DFT results

Calculations on the reaction AlMe2(OiPr) → AlMe(OiPr)* + Me* (dissociative adsorption) on bare TiN(100) (1.16 nm² cell) with r²SCAN+rVV10 (remark: its electronic state is in doubt) yield a Bader net atomic charge on the reacting Ti atom, transition state of 1.94 e, a Bader net atomic charge on the reacting Al atom, transition state of 2.42 e and a Bader net atomic charge on the reacting C atom, transition state of -0.40 e.